Calculated properties

Formula	Symmetry	System	Theory	Remark	Near-Fermi-level density of states (DOS, window half-width ≈ 0.2 eV) [states/eV per atom]	⟨vF⟩ [10⁵ m/s]
GaAlSb2	C2/m, #12	under biaxial strain of +1% in the (001) plane	revPBE	doubtful: the k-mesh, or the interpolation on it, may be too coarse	0.354	9.598